{"compound": "(010)-oriented V7Ru5 surface", "space_group": "Cmmm", "system": "18.9 Å thin film", "method": "PET-MAD-S 1.6 (machine-learned potential)", "surface energy [J/m²]": 2.49}